Relaxed structures from a DFT study of an extra C atom in amorphous Ta50Si20N30

They can include metastable forms, forms that only their symmetry keeps from distorting, and reference structures, such as a clean host or a free molecule. Many lattices were held, and may come from another functional. Learned potentials proposed many of the starting structures, and made any amorphous part.

A cell of the glass after its guest was taken out (33 N, 22 Si and 55 Ta atoms), relaxed in r2SCAN:
110
Lattice="11.1464 -0.1186 0.0235 -0.1181 11.4446 0.0255 0.0248 0.0276 11.6872" pbc="T T T"
Ta 7.435 1.119 0.314
Ta 9.256 7.01 0.256
Si 11.002 10.912 0.284
Si 7.136 3.65 0.515
N 1.666 6.721 0.451
Ta 2.429 0.223 0.677
Ta 8.629 9.933 0.663
Ta 4.775 2.427 0.843
Si 3.757 4.924 0.804
Ta 6.532 7.926 0.808
Si 5.143 11.208 0.86
Ta 9.734 3.041 0.953
N 10.071 5.272 1.027
N 2.513 9.353 1.06
Ta 3.551 7.445 1.391
N 7.577 6.407 1.48
Ta 1.929 3.34 1.714
Si 10.426 8.766 2.083
N 7.177 9.348 2.065
Ta 5.905 5.203 2.228
Ta 0.451 6.445 2.233
Si 9.115 0.721 2.258
Ta 0.535 1.109 2.509
N 5.367 7.472 2.51
Si 3.97 0.832 2.832
Ta 8.802 5.495 2.763
N 2.402 -0.003 2.902
Ta 1.687 9.316 2.854
Ta 6.637 11.116 2.946
Ta 7.271 2.809 3.03
N 9.285 3.483 2.994
Si 11.11 3.875 3.223
N 2.235 7.371 3.157
Si 4.334 3.099 3.424
Ta 2.838 5.316 3.394
Ta 7.259 8.405 3.936
Si 9.785 7.501 4.016
N 4.824 11.366 3.972
Si 5 6.87 4.109
Ta 9.822 10.252 4.121
N 7.751 10.256 4.616
Si 7.04 5.518 4.758
N 2.648 9.488 4.821
Ta 1.441 11.393 4.902
Si 10.602 1.342 4.973
Ta 1.578 3.06 4.954
Ta 4.677 9.613 5.016
Ta 9.177 3.594 5.106
Ta 0.209 5.859 5.138
Ta 2.833 7.276 5.348
Ta 8.086 0.796 5.361
N 2.372 5.08 5.455
Ta 4.859 1.287 5.607
Ta 4.569 4.65 5.616
N 0.019 9.948 5.565
N 2.687 1.445 5.686
Si 6.696 3.066 5.712
N 0.96 7.423 6.346
N 6.404 -0.046 6.352
Ta 5.904 7.336 6.41
Si 9.179 5.761 6.518
Ta 10.203 8.124 6.542
Ta 1.736 9.421 6.748
Ta 7.65 9.776 6.822
Si 10.821 3.978 7.006
Ta 10.346 11.072 7.123
Si 9.255 2.156 7.405
Ta 2.123 4.704 7.512
Ta 2.343 0.981 7.624
Ta 7.033 4.919 7.57
Si 3.716 7.888 7.727
Ta 4.899 10.41 7.677
N 4.522 1.059 7.844
Ta 6.76 1.362 7.966
Si 7.952 7.436 8.012
Ta 4.496 3.131 8.15
N 0.121 9.32 8.144
N 2.751 10.496 8.061
Si 4.635 5.726 8.173
N 8.813 10.6 8.529
N 2.365 2.84 8.563
Ta 1.137 7.286 8.555
N 0.451 0.694 8.681
N 6.483 3.317 8.833
Ta 9.752 5.744 9.039
Ta 0.229 2.783 9.072
Ta 5.633 7.913 9.427
Ta 9.659 8.834 9.419
N 1.728 5.409 9.518
Ta 1.252 10.448 9.627
N 5.2 9.961 9.716
Ta 8.312 3.066 9.843
N 7.476 1.065 9.929
Ta 7.234 10.4 9.899
Ta 9.814 0.488 9.971
N 2.089 8.494 10.037
Ta 4.954 0.637 10.147
Si 7.521 6.18 10.153
N 10.11 3.999 10.255
Ta 5.552 4.529 10.348
N 10.764 7.046 10.328
N 2.983 0.041 10.372
N 4.495 2.638 10.434
Ta 2.689 3.663 10.468
Ta 3.209 6.7 10.46
Ta 3.644 9.503 11.011
Ta 0.492 5.144 11.275
N 4.85 7.809 11.378
Si 0.715 2.082 11.559
Ta 0.667 8.512 11.64

A cell of the glass with one added C atom (1 C, 33 N, 22 Si and 55 Ta atoms), relaxed in r2SCAN:
111
Lattice="11.1621 -0.0976 -0.174 -0.0972 11.5372 -0.1223 -0.1729 -0.1201 11.6231" pbc="T T T"
Ta 2.66 11.437 -0.063
Ta 9.159 1.987 0.126
N 6.859 5.264 0.418
N 5.442 7.927 0.384
Ta 3.452 8.678 0.492
Ta 6.339 3.175 0.606
N 4.226 4.111 0.707
Si 0.396 2.893 0.859
N 9.171 0.079 1.043
Si 9.797 4.683 0.999
Ta 5.038 5.999 0.984
N 2.978 6.747 1.265
Si 0.897 9.202 1.278
Ta 0.228 0.186 1.401
Ta 2.218 4.807 1.371
Ta 6.983 0.348 1.637
Ta 3.873 2.2 1.705
Ta 8.982 9.559 1.663
N 2.214 0.99 1.8
Si 4.593 10.516 1.942
Ta 10.477 7.02 2.032
N 8.331 7.671 2.179
Si 8.588 3.12 2.328
Ta 7.692 5.694 2.33
Ta 6.26 8.48 2.291
N 5.865 2.139 2.406
N 5.688 6.441 2.72
N 2.893 3.557 2.866
Ta 2.083 7.542 2.977
Ta 9.399 0.729 3.161
Ta 1.12 2.463 3.26
Ta 2.724 -0.021 3.579
N 0.419 0.438 3.606
Si 5.169 0.865 3.572
Si 0.293 5.151 3.598
Ta 0.101 9.853 3.675
N 9.222 10.106 3.652
Si 6.58 10.54 3.904
Ta 6.632 3.436 4.028
N 2.215 9.537 4.021
Ta 8.659 8.061 4.287
N 3.538 6.968 4.416
Ta 4.218 9.064 4.354
N 4.994 4.48 4.509
Ta 3.029 4.811 4.459
Ta 5.767 6.536 4.743
Si 0.122 7.479 4.687
Si 8.236 5.438 4.827
Ta 9.452 3.129 4.913
N 5.707 1.748 5.037
N 9.267 1.072 5.204
Si 2.749 1.871 5.281
Si 0.867 3.683 5.533
Ta 0.255 1.035 5.719
Ta 8.815 10.635 5.702
N -0.076 10.472 5.886
Ta 4.735 0.013 6.048
Si 6.774 8.931 5.981
Ta 10.561 5.696 6.085
Ta 1.999 10.075 6.088
Ta 4.758 3.232 6.294
Ta 2.457 7.247 6.25
Ta 7.347 1.629 6.386
Si 8.299 7.034 6.616
Ta 10.804 8.534 6.901
N 8.808 3.026 6.96
Ta 7.305 4.532 7.13
Si 4.731 5.837 7.134
N 3.059 11.349 7.22
Ta 4.598 8.702 7.321
Ta 2.387 4.56 7.405
N 8.518 0.407 7.578
Ta 10.79 3.39 7.649
N 5.638 0.895 7.67
N 0.231 1.353 7.906
Ta 2.324 1.605 7.88
Ta 6.852 10.659 8.022
N 3.798 3.063 8.124
Ta 10.161 11.146 8.239
Si 0.936 6.636 8.32
Si 8.753 8.911 8.44
N 0.66 9.925 8.468
Ta 6.62 7.204 8.573
Ta 9.634 6.326 8.712
Ta 8.59 2.181 8.869
Ta 5.886 2.436 9.048
Ta 2.293 8.879 9.05
Ta 4.162 11.25 8.998
N 1.301 3.483 9.105
N 9.62 4.189 9.192
Si 5.49 4.95 9.335
N 4.68 7.941 9.259
Ta 3.348 6.376 9.364
C 2.711 1.161 9.931
N 9.682 0.802 9.998
Ta 3.206 3.567 10.133
Ta 0.564 1.587 10.182
Ta 10.886 9.205 10.216
Ta 7.887 4.843 10.323
Ta 5.688 9.16 10.524
N 3.565 9.889 10.491
Si 6.416 0.172 10.615
N 7.501 2.801 10.566
Ta 0.162 4.491 10.632
Si 8.098 8.013 10.566
Ta 8.532 10.616 10.633
N 2.175 5.229 10.834
N 0.565 11.197 10.838
Si 4.446 1.462 11.008
Si 9.81 6.633 11.221
Ta 1.19 6.995 11.327

A cell of the glass after its guest was taken out (33 N, 22 Si and 55 Ta atoms), relaxed in r2SCAN:
110
Lattice="11.1621 -0.0976 -0.174 -0.0972 11.5372 -0.1223 -0.1729 -0.1201 11.6231" pbc="T T T"
Ta 2.715 11.417 -0.004
Ta 9.177 2.016 0.129
N 6.847 5.215 0.421
N 5.433 7.921 0.367
Ta 3.432 8.671 0.487
Ta 6.309 3.132 0.558
N 4.209 4.109 0.685
Si 0.417 2.881 0.843
Ta 5.027 6.005 0.942
Si 9.811 4.662 0.977
N 9.166 0.1 1.06
N 2.955 6.745 1.275
Si 0.85 9.184 1.309
Ta 0.235 0.173 1.406
Ta 2.202 4.804 1.375
Ta 6.971 0.326 1.634
Ta 3.836 2.212 1.643
Ta 9 9.564 1.654
N 2.188 0.989 1.839
Ta 10.431 7.007 2.039
Si 4.576 10.496 1.961
N 8.311 7.686 2.171
Si 8.569 3.135 2.324
Ta 7.676 5.696 2.311
Ta 6.253 8.466 2.281
N 5.821 2.143 2.38
N 5.662 6.425 2.69
N 2.884 3.552 2.87
Ta 2.073 7.545 2.988
Ta 9.418 0.795 3.15
Ta 1.104 2.459 3.266
Ta 2.723 -0.027 3.59
N 0.393 0.435 3.624
Si 5.169 0.878 3.557
Si 0.267 5.136 3.606
N 9.214 10.124 3.638
Ta 0.092 9.856 3.712
Si 6.559 10.511 3.907
Ta 6.635 3.447 4.035
N 2.211 9.537 4.071
Ta 8.627 8.083 4.281
N 3.526 6.96 4.422
Ta 4.213 9.056 4.37
N 4.989 4.485 4.479
Ta 3.019 4.804 4.453
Ta 5.763 6.521 4.714
Si 0.101 7.464 4.674
Si 8.247 5.447 4.807
Ta 9.471 3.144 4.929
N 5.721 1.75 5.033
N 9.248 1.084 5.196
Si 2.758 1.876 5.276
Si 0.886 3.666 5.55
Ta 0.258 1.034 5.738
Ta 8.797 10.648 5.682
N -0.095 10.479 5.924
Ta 4.755 0.009 6.046
Si 6.788 8.908 6.028
Ta 10.581 5.684 6.092
Ta 2.011 10.126 6.141
Ta 4.754 3.27 6.272
Ta 2.439 7.25 6.253
Ta 7.335 1.645 6.401
Si 8.319 7.033 6.612
Ta 10.818 8.525 6.897
N 8.821 3.037 6.974
Ta 7.318 4.542 7.109
Si 4.743 5.853 7.134
Ta 4.586 8.679 7.316
N 3.087 11.421 7.258
Ta 2.394 4.576 7.421
N 8.503 0.416 7.57
N 5.669 0.851 7.681
Ta 10.804 3.392 7.656
Ta 2.316 1.669 7.809
N 0.253 1.319 7.942
N 3.825 3.077 8.132
Ta 6.877 10.661 8.053
Ta 10.142 11.121 8.194
Si 0.946 6.622 8.335
Si 8.78 8.904 8.463
N 0.674 9.924 8.478
Ta 6.659 7.229 8.563
Ta 9.645 6.321 8.717
Ta 8.601 2.175 8.88
Ta 5.837 2.42 9.04
Ta 4.217 11.212 8.977
N 1.37 3.383 9.142
Ta 2.286 8.873 9.052
N 9.622 4.194 9.19
Si 5.529 4.978 9.315
N 4.701 7.925 9.253
Ta 3.35 6.367 9.381
N 9.696 0.777 9.986
Ta 0.523 1.57 10.143
Ta 3.275 3.648 10.133
Ta 10.918 9.255 10.24
Ta 7.895 4.838 10.313
N 7.488 2.796 10.537
Ta 5.681 9.165 10.519
N 3.542 9.866 10.469
Si 6.408 0.181 10.645
Ta 0.168 4.466 10.608
Si 8.106 8.034 10.589
Ta 8.542 10.633 10.637
N 2.149 5.238 10.849
Si 4.378 1.421 10.943
N 0.675 11.254 10.856
Si 9.804 6.637 11.221
Ta 1.175 6.993 11.325

A cell of the glass with one added C atom (1 C, 33 N, 22 Si and 55 Ta atoms), relaxed in r2SCAN:
111
Lattice="11.1621 -0.0976 -0.174 -0.0972 11.5372 -0.1223 -0.1729 -0.1201 11.6231" pbc="T T T"
Ta 2.696 11.463 -0.112
Ta 9.181 2.004 0.126
N 5.449 7.947 0.346
N 6.9 5.305 0.397
Ta 3.469 8.673 0.442
Ta 6.373 3.229 0.659
N 4.271 4.128 0.72
Si 0.446 2.883 0.824
N 9.198 0.092 1.043
Si 9.822 4.69 0.998
Ta 5.069 6.005 0.951
N 2.996 6.74 1.222
Si 0.945 9.188 1.225
Ta 0.249 0.173 1.371
Ta 2.233 4.8 1.358
Ta 6.986 0.395 1.603
Ta 3.856 2.238 1.678
Ta 8.961 9.582 1.673
N 2.213 1.002 1.758
Si 4.62 10.523 1.888
Ta 10.488 7.031 1.996
N 8.339 7.676 2.133
Si 8.606 3.139 2.329
Ta 7.712 5.702 2.332
Ta 6.263 8.46 2.263
N 5.845 2.164 2.425
N 5.694 6.434 2.698
N 2.908 3.556 2.876
Ta 2.107 7.522 2.929
Ta 9.413 0.784 3.153
Ta 1.135 2.449 3.234
Ta 2.744 -0.046 3.497
N 0.395 0.435 3.559
Si 5.183 0.845 3.559
Si 0.302 5.138 3.566
Ta 0.086 9.845 3.603
N 9.215 10.119 3.636
N 2.239 9.51 3.879
Si 6.617 10.508 3.88
Ta 6.617 3.436 4.034
Ta 8.638 8.065 4.256
Ta 4.237 9.049 4.259
N 3.557 6.947 4.361
N 4.985 4.46 4.538
Ta 3.034 4.798 4.466
Ta 5.747 6.545 4.738
Si 0.136 7.474 4.66
Si 8.234 5.44 4.825
Ta 9.454 3.133 4.892
N 5.705 1.722 5.021
N 9.27 1.071 5.195
Si 2.765 1.763 5.264
Si 0.877 3.651 5.521
Ta 0.266 0.999 5.695
Ta 8.807 10.63 5.685
N -0.121 10.453 5.845
Ta 1.938 10.024 5.907
Si 6.754 8.898 6.019
Ta 4.703 -0.029 6.064
Ta 10.581 5.681 6.069
Ta 2.47 7.207 6.189
Ta 4.731 3.146 6.313
Ta 7.342 1.629 6.364
Si 8.308 7.036 6.594
N 8.806 3.031 6.948
Ta 10.789 8.54 6.88
Ta 7.278 4.518 7.119
Si 4.698 5.749 7.093
Ta 4.503 8.842 7.247
Ta 2.387 4.488 7.427
C 3.123 10.749 7.422
N 8.527 0.428 7.553
Ta 10.81 3.338 7.648
N 5.641 0.872 7.656
Ta 2.362 1.341 7.821
N 0.261 1.293 7.88
Ta 6.893 10.672 8.025
N 3.734 2.919 8.127
Si 0.966 6.645 8.306
Ta 10.119 11.135 8.256
Si 8.727 8.882 8.409
Ta 6.601 7.206 8.507
N 0.522 9.897 8.523
Ta 9.649 6.302 8.667
Ta 8.583 2.186 8.861
Ta 2.302 8.988 8.896
Ta 5.872 2.414 9.066
N 1.299 3.433 9.117
N 4.65 7.966 9.134
Ta 4.269 11.307 9.075
N 9.626 4.17 9.169
Si 5.472 4.937 9.315
Ta 3.352 6.375 9.322
N 2.589 1.029 9.831
N 9.693 0.821 10.002
Ta 3.199 3.52 10.14
Ta 0.553 1.562 10.171
Ta 10.853 9.134 10.206
Ta 7.895 4.846 10.286
Ta 5.682 9.15 10.425
Si 8.078 7.966 10.521
N 3.538 9.877 10.459
Si 6.511 0.143 10.603
N 7.507 2.812 10.579
Ta 0.152 4.486 10.618
Ta 8.574 10.589 10.617
N 2.2 5.184 10.825
N 0.574 11.167 10.839
Si 4.631 1.449 11.103
Si 9.825 6.614 11.183
Ta 1.221 6.974 11.265

A cell of the glass after its guest was taken out (33 N, 22 Si and 55 Ta atoms), relaxed in r2SCAN:
110
Lattice="11.1621 -0.0976 -0.174 -0.0972 11.5372 -0.1223 -0.1729 -0.1201 11.6231" pbc="T T T"
Ta 2.661 11.432 -0.162
Ta 9.137 1.95 0.127
N 5.434 7.939 0.326
N 6.867 5.287 0.383
Ta 3.449 8.691 0.491
Ta 6.343 3.207 0.599
N 4.266 4.119 0.693
Si 0.419 2.866 0.853
N 9.167 0.039 1.008
Si 9.798 4.669 0.968
Ta 5.043 6.01 0.959
N 2.986 6.751 1.264
Si 0.875 9.196 1.29
Ta 0.239 0.199 1.402
Ta 2.239 4.789 1.386
Ta 6.94 0.328 1.549
Ta 3.829 2.223 1.632
Ta 8.978 9.564 1.664
N 2.244 0.934 1.765
Ta 10.457 6.997 2
Si 4.604 10.47 1.952
N 8.333 7.661 2.139
Ta 6.281 8.467 2.237
Si 8.577 3.109 2.308
Ta 7.697 5.686 2.295
N 5.839 2.155 2.381
N 5.689 6.447 2.7
N 2.952 3.523 2.917
Ta 2.074 7.55 2.959
Ta 9.393 0.739 3.115
Ta 1.18 2.422 3.252
Ta 2.654 11.441 3.419
Si 5.186 0.868 3.524
N 0.437 0.408 3.575
Si 0.323 5.116 3.561
N 9.236 10.111 3.638
Ta 0.118 9.829 3.737
Si 6.595 10.521 3.855
Ta 6.61 3.453 4.023
N 2.215 9.53 4.191
Ta 8.65 8.058 4.251
N 3.542 6.971 4.381
Ta 4.216 9.06 4.359
N 4.981 4.466 4.542
Ta 3.038 4.841 4.459
Si 0.09 7.422 4.623
Ta 5.767 6.541 4.736
Si 8.228 5.431 4.801
Ta 9.465 3.134 4.882
N 5.725 1.749 4.992
N 9.264 1.074 5.163
Si 2.775 1.604 5.355
Si 0.913 3.639 5.534
Ta 0.245 1 5.682
Ta 8.776 10.636 5.678
N -0.076 10.484 5.883
Ta 4.797 -0.037 6.009
Si 6.757 8.903 5.963
Ta 10.543 5.675 6.055
Ta 2.432 7.275 6.185
Ta 7.364 1.648 6.338
Ta 4.726 3.146 6.306
Ta 2.105 10.29 6.338
Si 8.309 7.03 6.584
Ta 10.889 8.544 6.804
N 8.821 3.059 6.944
Ta 7.281 4.532 7.117
Si 4.688 5.772 7.086
Ta 4.545 8.783 7.261
Ta 2.392 4.535 7.425
N 8.52 0.434 7.544
N 5.567 0.887 7.645
Ta 10.82 3.39 7.647
N 0.126 1.416 7.805
Ta 2.225 1.615 7.848
Ta 6.866 10.661 7.961
N 3.767 3.007 8.154
Ta 10.18 11.158 8.163
Si 0.969 6.611 8.305
Si 8.79 8.912 8.358
N 0.732 9.964 8.368
Ta 6.603 7.233 8.498
Ta 9.653 6.321 8.682
Ta 8.581 2.186 8.843
Ta 4.128 11.272 8.912
Ta 5.853 2.42 9.043
Ta 2.345 8.864 9.024
N 1.354 3.348 9.191
N 9.651 4.154 9.188
N 4.631 7.953 9.171
Si 5.529 4.966 9.306
Ta 3.355 6.335 9.366
N 2.463 0.749 9.649
N 9.7 0.814 9.96
Ta 0.533 1.541 10.236
Ta 3.277 3.619 10.163
Ta 7.927 4.835 10.286
Ta -0.202 9.293 10.278
Ta 5.687 9.154 10.442
Si 6.486 0.127 10.49
Si 8.092 7.986 10.482
N 3.581 9.875 10.456
N 7.506 2.8 10.553
Ta 8.575 10.577 10.583
Ta 0.137 4.524 10.659
N 2.174 5.216 10.861
N 0.514 11.176 10.87
Si 4.613 1.384 11.048
Si 9.833 6.661 11.184
Ta 1.214 6.998 11.337
